Simulation summary

We ran PET-OMAD-S (machine-learned potential) on CuGa2Te4 (I-42m) (remark: without LO-TO splitting) and found that its highest-frequency Γ mode without LO–TO splitting is 224 cm⁻¹.